First-principles data

Bi1 In1 S1 (space group C2/m, No. 12), ultrathin sheet, 1-layer by rVV10 -> electron band mass 0.20 mₑ
Ag1 Ca1 S3 Y1 (space group P21/m, No. 11) by mBEEF -> electron band mass 0.60 mₑ